Calculated properties

| Formula | Symmetry | Functional | Result |
|---|---|---|---|
| MnRh14Ir | P4/mmm | DFT (r2SCAN) | Mn 3d PDOS per atom integrated over occupied states 5.5; Mn 3d-band center vs. EF (occupied states) -2.84 eV; Rh 4d PDOS per atom integrated over occupied states 8.2; Rh 4d-band center vs. EF (occupied states) -3.09 eV; Ir 5d PDOS per atom integrated over occupied states 7.8; Ir 5d-band center vs. EF (occupied states) -3.66 eV |
| C6H4CsNO3 | P21/c | r2SCAN+rVV10 | N 2p PDOS per atom integrated over occupied states 3.7; band center ε_2p − E_VBM of occupied N states -6.32 eV; H 1s PDOS per atom integrated over occupied states 0.7; band center ε_1s − E_VBM of occupied H states -6.41 eV |
| RbSn4S8 | C2/m | r2SCAN+rVV10 | Rb 4p PDOS per atom integrated over occupied states 6.0; Rb 4p-band center vs. EF (occupied states) -11.91 eV; Sn 5s PDOS per atom integrated over occupied states 1.3; Sn 5s-band center vs. EF (occupied states) -9.02 eV; Sn 5p PDOS per atom integrated over occupied states 1.9; S 3p PDOS per atom integrated over occupied states 4.6 |
| NdH2I | R-3m | r2SCAN+rVV10 | Nd 5d PDOS per atom integrated over occupied states 2.0; band center ε_5d − E_VBM of occupied Nd states -2.98 eV; H 1s PDOS per atom integrated over occupied states 1.2; band center ε_1s − E_VBM of occupied H states -3.21 eV; I 5p PDOS per atom integrated over occupied states 5.2; band center ε_5p − E_VBM of occupied I states -2.44 eV |
| YNi2Al | Pmmn | DFT (r2SCAN) | Y 4d PDOS per atom integrated over occupied states 2.1; Y 4d-band center vs. EF (occupied states) -2.48 eV; Ni 3d PDOS per atom integrated over occupied states 8.9; Ni 3d-band center vs. EF (occupied states) -1.99 eV; Al 3p PDOS per atom integrated over occupied states 2.5; Al 3p-band center vs. EF (occupied states) -3.00 eV |
| Rb3Pb2SnCl9 | P-3m1 | r2SCAN+rVV10 | Rb 4p PDOS per atom integrated over occupied states 6.0; band center ε_4p − E_VBM of occupied Rb states -11.78 eV; Pb 6s PDOS per atom integrated over occupied states 1.9; band center ε_6s − E_VBM of occupied Pb states -7.49 eV; Pb 6p PDOS per atom integrated over occupied states 1.3; Sn 5s PDOS per atom integrated over occupied states 1.9 |
| NpCoGe2 | Cmcm | DFT (r2SCAN) | Np 6d PDOS per atom integrated over occupied states 2.5; Np 6d-band center vs. EF (occupied states) -3.08 eV; Np 5f PDOS per atom integrated over occupied states 4.1; Np 5f-band center vs. EF (occupied states) -0.84 eV; Co 3d PDOS per atom integrated over occupied states 8.0; Co 3d-band center vs. EF (occupied states) -1.61 eV |
| K4CoO4 | P42/nmc | r2SCAN+U | K 3p PDOS per atom integrated over occupied states 6.0; band center ε_3p − E_VBM of occupied K states -12.73 eV; Co 3d PDOS per atom integrated over occupied states 6.7; band center ε_3d − E_VBM of occupied Co states -4.70 eV; O 2p PDOS per atom integrated over occupied states 5.2; band center ε_2p − E_VBM of occupied O states -1.40 eV |
| C15 HfZn2 | Fd-3m | DFT (r2SCAN) | Hf 5d PDOS per atom integrated over occupied states 3.6; Hf 5d-band center vs. EF (occupied states) -1.88 eV; Zn 3d PDOS per atom integrated over occupied states 9.9; Zn 3d-band center vs. EF (occupied states) -7.53 eV |
| Cs2CaPuO6 | Fm-3m | DFT (r2SCAN) | Cs 5p PDOS per atom integrated over occupied states 5.9; band center ε_5p − E_VBM of occupied Cs states -5.97 eV; Pu 6d PDOS per atom integrated over occupied states 1.7; band center ε_6d − E_VBM of occupied Pu states -3.11 eV; Pu 5f PDOS per atom integrated over occupied states 4.7; band center ε_5f − E_VBM of occupied Pu states -2.08 eV |
| Y3(SeO3)4F | P63 | DFT (r2SCAN) | Y 4d PDOS per atom integrated over occupied states 1.1; band center ε_4d − E_VBM of occupied Y states -3.11 eV; Se 4p PDOS per atom integrated over occupied states 2.1; band center ε_4p − E_VBM of occupied Se states -4.34 eV; O 2p PDOS per atom integrated over occupied states 4.9; band center ε_2p − E_VBM of occupied O states -2.18 eV |
| RbK2PuI8 | P-1 | r2SCAN+U | Rb 4p PDOS per atom integrated over occupied states 6.0; Rb 4p-band center vs. EF (occupied states) -10.76 eV; K 3p PDOS per atom integrated over occupied states 6.0; K 3p-band center vs. EF (occupied states) -13.47 eV; Pu 6d PDOS per atom integrated over occupied states 2.3; Pu 5f PDOS per atom integrated over occupied states 5.3 |
| Ce2TaMoN6 | P21/c | DFT (r2SCAN) | Ce 5d PDOS per atom integrated over occupied states 1.5; Ce 5d-band center vs. EF (occupied states) -4.09 eV; Ce 4f PDOS per atom integrated over occupied states 1.0; Ce 4f-band center vs. EF (occupied states) -1.95 eV; Ta 5d PDOS per atom integrated over occupied states 2.6; Ta 5d-band center vs. EF (occupied states) -4.47 eV |
| YMnInSe3 | Cmcm | r2SCAN+rVV10 | Y 4d PDOS per atom integrated over occupied states 1.9; Mn 3d PDOS per atom integrated over occupied states 5.3; band center ε_3d − E_VBM of occupied Mn states -3.01 eV; In 5s PDOS per atom integrated over occupied states 1.9; band center ε_5s − E_VBM of occupied In states -3.06 eV; In 5p PDOS per atom integrated over occupied states 0.9 |
| Ta2NbSe4 | C2/m | DFT (r2SCAN) | Ta 5d PDOS per atom integrated over occupied states 4.0; Ta 5d-band center vs. EF (occupied states) -2.94 eV; Nb 4d PDOS per atom integrated over occupied states 4.2; Nb 4d-band center vs. EF (occupied states) -2.64 eV; Se 4p PDOS per atom integrated over occupied states 4.4; Se 4p-band center vs. EF (occupied states) -4.37 eV |
| Sc2Ti | C2/m | DFT (r2SCAN) | Sc 3d PDOS per atom integrated over occupied states 1.9; Sc 3d-band center vs. EF (occupied states) -0.95 eV; Ti 3d PDOS per atom integrated over occupied states 2.9; Ti 3d-band center vs. EF (occupied states) -0.85 eV |
| MnRh5B2 | Immm | DFT (r2SCAN) | Mn 3d PDOS per atom integrated over occupied states 5.4; Mn 3d-band center vs. EF (occupied states) -2.96 eV; Rh 4d PDOS per atom integrated over occupied states 8.2; Rh 4d-band center vs. EF (occupied states) -3.05 eV; B 2p PDOS per atom integrated over occupied states 2.3; B 2p-band center vs. EF (occupied states) -4.78 eV |
| Pt12ZnIn3 | P4/mmm | DFT (r2SCAN) | In 5p PDOS per atom integrated over occupied states 2.1; In 5p-band center vs. EF (occupied states) -4.73 eV |
| ScMgAgAl | F-43m | DFT (r2SCAN) | Sc 3d PDOS per atom integrated over occupied states 2.1; Sc 3d-band center vs. EF (occupied states) -1.85 eV; Ag 4d PDOS per atom integrated over occupied states 9.8; Ag 4d-band center vs. EF (occupied states) -5.46 eV; Al 3p PDOS per atom integrated over occupied states 3.1; Al 3p-band center vs. EF (occupied states) -2.50 eV |
| Ti6ON2 | P-31m | DFT (r2SCAN) | Ti 3d PDOS per atom integrated over occupied states 2.7; Ti 3d-band center vs. EF (occupied states) -1.76 eV; O 2p PDOS per atom integrated over occupied states 4.9; O 2p-band center vs. EF (occupied states) -7.35 eV; N 2p PDOS per atom integrated over occupied states 4.2; N 2p-band center vs. EF (occupied states) -5.20 eV |
| PtGa2Al | Cmcm | DFT (r2SCAN) | Pt 5d PDOS per atom integrated over occupied states 8.9; Pt 5d-band center vs. EF (occupied states) -4.55 eV; Ga 4s PDOS per atom integrated over occupied states 1.1; Ga 4s-band center vs. EF (occupied states) -6.86 eV; Ga 4p PDOS per atom integrated over occupied states 2.2; Ga 4p-band center vs. EF (occupied states) -4.25 eV |
| KLiCeI5 | C2/c | r2SCAN+U | K 3p PDOS per atom integrated over occupied states 6.0; band center ε_3p − E_VBM of occupied K states -13.25 eV; Ce 5d PDOS per atom integrated over occupied states 1.7; Ce 4f PDOS per atom integrated over occupied states 1.2; band center ε_4f − E_VBM of occupied Ce states -0.07 eV; I 5p PDOS per atom integrated over occupied states 5.5 |
| LaSc3Ga4 | Pmma | DFT (r2SCAN) | Ga 4s PDOS per atom integrated over occupied states 1.2; Ga 4s-band center vs. EF (occupied states) -6.38 eV; Ga 4p PDOS per atom integrated over occupied states 2.3; Ga 4p-band center vs. EF (occupied states) -2.38 eV |
| Mn4Ga11 | P-1 | DFT (r2SCAN) | Mn 3d PDOS per atom integrated over occupied states 5.8; Mn 3d-band center vs. EF (occupied states) -2.63 eV; Ga 4s PDOS per atom integrated over occupied states 1.1; Ga 4s-band center vs. EF (occupied states) -6.38 eV; Ga 4p PDOS per atom integrated over occupied states 2.1; Ga 4p-band center vs. EF (occupied states) -4.29 eV |
| ZnMnAsO6 | P-31c | r2SCAN+U | Zn 3d PDOS per atom integrated over occupied states 9.9; Zn 3d-band center vs. EF (occupied states) -4.16 eV; Mn 3d PDOS per atom integrated over occupied states 4.8; Mn 3d-band center vs. EF (occupied states) -3.99 eV; As 4s PDOS per atom integrated over occupied states 0.6; As 4s-band center vs. EF (occupied states) -9.40 eV |
| RbKHgF6 | P3m1 | DFT (r2SCAN) | F 2p PDOS per atom integrated over occupied states 5.6; band center ε_2p − E_VBM of occupied F states -1.76 eV |
| SrMo2O4(PO4)2 | P21/c | DFT (r2SCAN) | Mo 4d PDOS per atom integrated over occupied states 3.4; band center ε_4d − E_VBM of occupied Mo states -4.13 eV; P 3p PDOS per atom integrated over occupied states 1.0; band center ε_3p − E_VBM of occupied P states -5.08 eV; O 2p PDOS per atom integrated over occupied states 4.9; band center ε_2p − E_VBM of occupied O states -2.59 eV |
| Y2NiIn3 | Pmm2 | DFT (r2SCAN) | Y 4d PDOS per atom integrated over occupied states 2.1; Y 4d-band center vs. EF (occupied states) -2.15 eV; Ni 3d PDOS per atom integrated over occupied states 8.9; Ni 3d-band center vs. EF (occupied states) -1.57 eV; In 5s PDOS per atom integrated over occupied states 1.1; In 5s-band center vs. EF (occupied states) -6.19 eV |
| full-Heusler Ni2HfSn | Fm-3m | DFT (r2SCAN) | Sn 5p PDOS per atom integrated over occupied states 3.1; Sn 5p-band center vs. EF (occupied states) -4.16 eV |
| ThIr2Zn2 | P4/mmm | DFT (r2SCAN) | Th 6d PDOS per atom integrated over occupied states 2.8; Th 6d-band center vs. EF (occupied states) -3.26 eV; Th 5f PDOS per atom integrated over occupied states 0.6; Th 5f-band center vs. EF (occupied states) -2.32 eV; Ir 5d PDOS per atom integrated over occupied states 8.2; Ir 5d-band center vs. EF (occupied states) -2.86 eV |
| Mg4RhPtGe2 | P-6m2 | DFT (r2SCAN) | Rh 4d PDOS per atom integrated over occupied states 8.7; Rh 4d-band center vs. EF (occupied states) -2.82 eV; Pt 5d PDOS per atom integrated over occupied states 9.2; Pt 5d-band center vs. EF (occupied states) -4.34 eV; Ge 4s PDOS per atom integrated over occupied states 1.6; Ge 4s-band center vs. EF (occupied states) -9.32 eV |
| Sr2Pt3Ga4Ge | P-4m2 | DFT (r2SCAN) | Pt 5d PDOS per atom integrated over occupied states 9.1; Pt 5d-band center vs. EF (occupied states) -3.43 eV; Ga 4s PDOS per atom integrated over occupied states 1.3; Ga 4s-band center vs. EF (occupied states) -6.57 eV; Ga 4p PDOS per atom integrated over occupied states 2.2; Ga 4p-band center vs. EF (occupied states) -3.38 eV |